tetragonal PdBaGeSi2 [No. 107] | optPBE-vdW | theoretical energy band gap: 0.00 eV
monoclinic ZrIn2Cl6 [No. 12], (001) surface, 17.2 Å thick film | DFT (PBEsol) | theoretical energy band gap: 2.42 eV
tetragonal NiRhLaP2 [No. 129], (100) surface, 12.2 Å thick film | hybrid DFT (HSE06) | theoretical energy band gap: 0.00 eV
Au2SnSb [R-3m], (11-20) surface, 14.2 Å film | DFT (PBEsol) | theoretical energy band gap: 0.00 eV
hexagonal dipotassium ditelluride (KTe) [No. 194], (11-20) surface, 13.9 Å thick film | hybrid DFT (HSE06) | theoretical energy band gap: 1.50 eV
monoclinic Cu2Ag3Co [No. 12], (100) surface, 16.4 Å thick film | HSE12 | theoretical energy band gap: 0.00 eV
monoclinic Au5Ni [No. 12], (100) surface, 13.1 Å thick film | hybrid DFT (HSE06) | theoretical energy band gap: 0.00 eV
tetragonal nickel tantalate (NiTa2O6) [No. 136], (001) surface, 4.5 Å thick film | HSEsol | theoretical energy band gap: 2.16 eV
tetragonal Al2NiNb [No. 123], (110) surface, 10.1 Å thick film | hybrid DFT (HSE06) | theoretical energy band gap: 0.00 eV
cubic MgBaGe [No. 198], (110) surface, 15.3 Å thick film | HSE12s | theoretical energy band gap: 0.41 eV
barium (Ba), (0001) slab, thickness of about 14 Å, with substitution of the outermost Ba by Sr | vdW-DF-cx | theoretical energy band gap: 0.00 eV
orthorhombic silver nitrate (AgNO3) [No. 18], (001) surface, 20.4 Å thick film | HSEsol | theoretical energy band gap: 3.84 eV
K2AuCoO4 [Amm2], (010) surface, 6.6 Å film | DFT (r2SCAN) | theoretical energy band gap: 0.20 eV
orthorhombic In5NiPd6 [No. 71] | r2SCAN+rVV10 | theoretical energy band gap: 0.00 eV
orthorhombic Pb4Se3Te [No. 44], (100) surface, 15.5 Å thick film | HISS+SOC | theoretical energy band gap: 0.26 eV
ZnNiY2, (110) slab, thickness ≈ 10 Å | HSE12 | theoretical energy band gap: 0.00 eV
rhombohedral ZnK4Sb2 [No. 166], (11-20) surface, 14.8 Å thick film | hybrid DFT (HSE06) | theoretical energy band gap: 1.00 eV
tetragonal Rh3Nb2Mg [No. 123], (101) surface, 11.2 Å thick film | hybrid DFT (HSE06) | theoretical energy band gap: 0.00 eV
tetragonal In4AgMg5 [No. 123], (110) surface, 6.9 Å thick film | hybrid DFT (HSE06) | theoretical energy band gap: 0.00 eV
tetragonal Zn2HgMgTe4 [No. 121] | hybrid DFT (HSE06) | theoretical energy band gap: 1.78 eV
monoclinic Ga8Se3S5 [No. 8] | BLYP+D3(BJ) | theoretical energy band gap: 1.42 eV
LaCaS2, (110) slab, slab thickness ca. 12 Å, Miller indices {100} in the underlying cubic lattice, Sr substitution at the outermost Ca positions | DFT (PBEsol) | theoretical energy band gap: 0.00 eV
monoclinic TiZrHfTe6 [No. 8] | DFT (LDA) | theoretical energy band gap: 0.00 eV
Sc6IrAs2 [P-62m], (10-10) surface, 19.0 Å film | HSE12s | theoretical energy band gap: 0.00 eV